Task: estimate the optB88-vdW//PBE0-D3(BJ) result for the gas-phase reaction CH3CH2I → C2H4 + HI (remark: the same calculation in ωB97M-V missed its lab check on main-group barriers).
Answer: one-step enthalpy of activation, 298 K 187.4 kJ/mol

Q: What does ωB97M-V//ωB97X-D3(BJ) give for the gas-phase reaction WCl5 + cyclo[NHSiH2NHSiH2] → W(NHSiH2NHSiH2Cl)Cl4 (second reactant: a molecular model of a silazane ring of two Si; surface modeled: silicon nitride) (remark: not checked against measurements; a structure keeps a stray imaginary mode; strong spin-orbit coupling is left out)?
A: The enthalpy barrier at 298 K with respect to the free reactants on the doublet potential energy surface is -65.7 kJ/mol.

Task: estimate the ωB97M-V//ωB97X-D3(BJ) result for NbBr5 + SiH3N(CH3)2 → Nb(N(CH3)2)Br4 + SiH3Br (ligand exchange, gas phase) (remark: not checked against measurements).
Answer: enthalpy of the singlet transition state relative to the separated reactants at 298 K 21.3 kJ/mol

Task: estimate the PBE0-D3(BJ)//ωB97X-D3(BJ) result for the gas-phase oxidative addition Ir(CH2CHCH2)(CO)3 + H2O → IrH(CH2CHCH2)(OH)(CO)3 (remark: the same calculation in ωB97M-V missed its lab check on activation energies).
Answer: enthalpy of the singlet transition state relative to the separated reactants at 298 K 188.7 kJ/mol

Q: What does ωB97M-V give for the gas-phase reaction GaBr3 + H2O → GaBr2(OH) + HBr (remark: not checked against measurements; the saddle lies below the separated products; the barrier from the reactants' complex may be much higher)?
A: The ΔH‡ (298 K), one step, relative to separated reactants is 40.3 kJ/mol, the activation Gibbs energy ΔG‡ at 298 K and 1 bar for a single step, with separated reactants as the zero of energy is 80 kJ/mol, the activation Gibbs energy ΔG‡ at 500 K and 1 bar for a single step, with separated reactants as the zero of energy is 108 kJ/mol, the activation Gibbs energy ΔG‡ at 700 K and 1 bar for a single step, with separated reactants as the zero of energy is 136 kJ/mol and the ΔS‡ (298 K, 1 bar), one step, relative to separated reactants is -134 J/(mol K).

Q: What does PBE0-D3(BJ)//ωB97X-D3(BJ) give for the protolytic cleavage of a ligand from TiBr4 by (CH3)2NNH2 yielding Ti(CH3N(CH3)NH)Br3 and HBr in the gas phase (remark: the same calculation in ωB97M-V missed its lab check on activation energies)?
A: The enthalpy of the singlet transition state relative to the separated reactants at 298 K is -7.2 kJ/mol.

Q: What does ωB97M(2)//PBE0-D3(BJ) give for the gas-phase reaction TiCl3(NEtMe) → TiCl3(NHMe) + C2H4 (remark: not checked against measurements)?
A: The Δ‡H at 298 K (one step) is 293.5 kJ/mol.

Q: What does r²SCAN+rVV10//PBE0-D3(BJ) give for the gas-phase reaction SiCl2(CH3)2 → SiCl(CH2)(CH3) + HCl (remark: the same calculation in ωB97M-V missed its lab check on main-group barriers; the saddle lies below the separated products)?
A: The one-step enthalpy of activation, 298 K is 307.8 kJ/mol.

Task: estimate the ωB97M-V//ωB97X-D3(BJ) result for gas-phase ligand exchange between HfCl4 and SiH2I2 to form HfCl3I and SiH2ClI (remark: not checked against measurements).
Answer: enthalpy of the singlet transition state relative to the separated reactants at 298 K 79.7 kJ/mol

Task: estimate the r²SCAN-D4//PBE0-D3(BJ) result for the gas-phase reaction VCp2 + HF → VCpF + CpH (remark: not checked against measurements; the saddle lies below the separated products; the barrier from the reactants' complex may be much higher).
Answer: ΔH‡ (298 K), one step, relative to separated reactants 44.2 kJ/mol

Task: estimate the RPBE//PBE0-D3(BJ) result for the gas-phase reaction CH2CCHC(CH2)OH → CH2CCHCCH + H2O (remark: the same calculation in ωB97M-V missed its lab check on main-group barriers).
Answer: one-step enthalpy of activation, 298 K 275.4 kJ/mol

Q: What does ωB97M-V//ωB97X-D3(BJ) give for the gas-phase oxidative addition MoCp2 + CH4 → MoH(CH3)Cp2 (remark: this method missed its lab check on activation energies)?
A: The enthalpy of the singlet transition state relative to the separated reactants at 298 K is 62.6 kJ/mol.

Task: estimate the r²SCAN-D4//PBE0-D3(BJ) result for the gas-phase reaction Rh(iPr-amd)(cod) + H2 → RhH(cod) + HiPr-amd (cod: 1,5-cyclooctadiene, iPr-amd: N,N'-diisopropylacetamidinato) (remark: not checked against measurements; the saddle lies below the separated products; oxidative addition wasn't searched).
Answer: ΔH‡ (298 K), one step, relative to separated reactants 62.8 kJ/mol

Q: What does CCSD(T)//PBE0-D3(BJ) give for the gas-phase reaction SiMe3(OMe) → SiHMe3 + HCHO (remark: not checked against measurements)?
A: The Δ‡H at 298 K (one step) is 319.1 kJ/mol.

Q: What does r²SCAN-D4//ωB97X-D3(BJ) give for the gas-phase addition OsO4 + NH3 → OsO2(NH2O)(OH) (remark: not checked against measurements)?
A: The enthalpy of the singlet transition state relative to the separated reactants at 298 K is 147.4 kJ/mol.

Task: estimate the PBE0-D3(BJ) result for the gas-phase reaction SnH3(iBu) → SnH4 + Me2C=CH2 (remark: not checked against measurements).
Answer: Δ‡H at 298 K (one step) 300.8 kJ/mol and single-step entropy of the transition state relative to the reactants at 298 K and 1 bar -12 J/(mol K)

Task: estimate the CCSD(T)//PBE0-D3(BJ) result for the gas-phase reaction InH2(OEt) → InH2(OH) + C2H4 (remark: not checked against measurements).
Answer: Δ‡H at 298 K (one step) 253.8 kJ/mol

Q: What does CCSD(T)//PBE0-D3(BJ) give for the gas-phase reaction AlH2(NEt2) → AlH2(NHEt) + C2H4 (remark: not checked against measurements)?
A: The Δ‡H at 298 K (one step) is 313.4 kJ/mol.

Q: What does r²SCAN-D4//ωB97X-D3(BJ) give for the gas-phase abstraction Ir(EtCp)(cod) + H → Ir(cyclo[C(CHCH3)CHCHCHCH])(cod) + H2 (cod: 1,5-cyclooctadiene) (remark: the same calculation in ωB97M-V missed its lab check on activation energies)?
A: The enthalpy barrier at 298 K with respect to the free reactants on the doublet potential energy surface is -16.1 kJ/mol.

Q: What does PBE0-D3(BJ) give for the gas-phase reaction TaH5 + H2S → TaH4(SH) + H2 (remark: not checked against measurements; the reactants first form a complex; the barrier from the reactants' complex may be much higher)?
A: The ΔH‡ (298 K), one step, relative to separated reactants is -30.7 kJ/mol and the ΔS‡ (298 K, 1 bar), one step, relative to separated reactants is -142 J/(mol K).

Q: What does PW6B95-D3(BJ)//ωB97X-D3(BJ) give for the gas-phase abstraction SiH(CH3)3 + H → Si(CH3)3 + H2 (remark: the same calculation in ωB97M-V missed its lab check on activation energies; a lower saddle may exist)?
A: The enthalpy barrier at 298 K with respect to the free reactants on the doublet potential energy surface is 1.2 kJ/mol.

Task: estimate the optB88-vdW//PBE0-D3(BJ) result for the gas-phase reaction Si(CH3)3(N(CH3)2) → Si(CH2)(CH3)(N(CH3)2) + CH4 (remark: the same calculation in ωB97M-V missed its lab check on main-group barriers).
Answer: one-step enthalpy of activation, 298 K 321.9 kJ/mol

Q: What does ωB97M-V//PBE0-D3(BJ) give for the gas-phase reaction Si(nPr)(NMe2)3 → SiH(NMe2)3 + propene (remark: not checked against measurements)?
A: The Δ‡H at 298 K (one step) is 336.8 kJ/mol, the single-step Gibbs free energy barrier at 298 K and 1 bar is 343 kJ/mol, the single-step Gibbs free energy barrier at 500 K and 1 bar is 346 kJ/mol and the single-step Gibbs free energy barrier at 700 K and 1 bar is 348 kJ/mol.

Q: What does PW6B95-D3(BJ)//ωB97X-D3(BJ) give for the gas-phase reaction MoCp2 + Si(NH2)4 → MoH(NHSi(NH2)3)Cp2 (second reactant: a molecular model of an amino group; surface modeled: silicon nitride) (remark: not checked against measurements)?
A: The enthalpy of activation at 298 K (triplet pathway, from separated reactants) is 144.7 kJ/mol.

Task: estimate the PW6B95-D3(BJ)//ωB97X-D3(BJ) result for the gas-phase reaction WCl5 + Si(OH)2(OSiH3)2 → W(OSi(OH)(OSiH3)2)Cl4 + HCl (second reactant: a molecular model of a geminal silanol; surface modeled: silica) (remark: not checked against measurements; strong spin-orbit coupling is left out).
Answer: enthalpy barrier at 298 K with respect to the free reactants on the doublet potential energy surface -19.8 kJ/mol

Task: estimate the r²SCAN-D4//PBE0-D3(BJ) result for the gas-phase reaction Al(MeCp)(CH3)2 → AlH(CH3)2 + cyclo[C(CH2)CHCHCHCH] (remark: the same calculation in ωB97M-V missed its lab check on main-group barriers; the saddle lies below the separated products; a bond opens before this saddle, over an unknown barrier).
Answer: one-step enthalpy of activation, 298 K 167.1 kJ/mol

Q: What does r²SCAN-D4//ωB97X-D3(BJ) give for the gas-phase abstraction reaction of SiHCl3 with NH2 to give SiCl3 and NH3 (remark: the same calculation in ωB97M-V missed its lab check on activation energies)?
A: The enthalpy barrier at 298 K with respect to the free reactants on the doublet potential energy surface is -3.9 kJ/mol.

Q: What does ωB97M-V//PBE0-D3(BJ) give for the gas-phase reaction Sn(iPr)(NMe2)3 → SnH(NMe2)3 + propene (remark: not checked against measurements)?
A: The Δ‡H at 298 K (one step) is 301.1 kJ/mol, the single-step Gibbs free energy barrier at 298 K and 1 bar is 303 kJ/mol, the single-step Gibbs free energy barrier at 500 K and 1 bar is 303 kJ/mol and the single-step Gibbs free energy barrier at 700 K and 1 bar is 302 kJ/mol.

Q: What does ωB97M-V//ωB97X-D3(BJ) give for the gas-phase reaction MoO2Br2 + cyclo[OSiH2OSiH2OSiH2OSiH2] → MoO2(OSiH2OSiH2OSiH2OSiH2Br)Br (second reactant: a molecular model of a siloxane ring of four Si; surface modeled: silica) (remark: not checked against measurements)?
A: The enthalpy of the singlet transition state relative to the separated reactants at 298 K is 85.4 kJ/mol.

Task: estimate the CCSD(T)//ωB97X-D3(BJ) result for the gas-phase reaction HF + Si(OH)(OSiH3)3 → H2O + SiF(OSiH3)3 (second reactant: a molecular model of a lone silanol; surface modeled: silica) (remark: not checked against measurements).
Answer: enthalpy of the singlet transition state relative to the separated reactants at 298 K 73.7 kJ/mol

Task: estimate the PBE0-D3(BJ)//ωB97X-D3(BJ) result for gas-phase ligand exchange between AlH(CH3)2 and SiH2I2 to form AlH(CH3)I and SiH2ICH3 (remark: not checked against measurements).
Answer: enthalpy of the singlet transition state relative to the separated reactants at 298 K 58.0 kJ/mol

Task: estimate the ωB97M-V//PBE0-D3(BJ) result for the gas-phase reaction HfBr4 + H2O → HfBr3(OH) + HBr (remark: not checked against measurements; the barrier from the reactants' complex may be much higher).
Answer: ΔH‡ (298 K), one step, relative to separated reactants 16.5 kJ/mol, activation Gibbs energy ΔG‡ at 298 K and 1 bar for a single step, with separated reactants as the zero of energy 55 kJ/mol, activation Gibbs energy ΔG‡ at 500 K and 1 bar for a single step, with separated reactants as the zero of energy 82 kJ/mol and activation Gibbs energy ΔG‡ at 700 K and 1 bar for a single step, with separated reactants as the zero of energy 108 kJ/mol